MnCo6Al5 (space group Cmmm), (021) surface, ending in Al over Co, Al, Co, Al, Co and Mn and, on the other side, ending in Co over Al, Co, Al, Co and Mn / DFT (r2SCAN) / surface energy averaged over both terminations: 2.71 J/m² / tensile surface stress averaged over both faces and all in-plane directions: 1.1 N/m
(111)-oriented GePt2Sr2 surface (space group Fdd2, No. 43), top layer Sr, then Ge and, on the other side, top layer SrPt, then Sr / DFT (r2SCAN) / surface energy averaged over both terminations: 0.78 J/m² / tensile surface stress averaged over both faces and all in-plane directions: 1.5 N/m
(100)-oriented O12W4Zr surface (space group I4/mmm, No. 139), top layer 2 O, then W4O4 and, on the other side, top layer ZrO4, then 2 O / DFT (r2SCAN) / surface energy averaged over both terminations: 1.04 J/m² / tensile surface stress averaged over both faces and all in-plane directions: 0.4 N/m
(100)-oriented CaIr2O9Sr3 surface (space group P21/c, No. 14), top layer O, then Sr, O, O, Ir, O and SrO and, on the other side, top layer Ca, then O and Sr / DFT (r2SCAN) / surface energy averaged over both terminations: 1.39 J/m² / tensile surface stress averaged over both faces and all in-plane directions: 0.6 N/m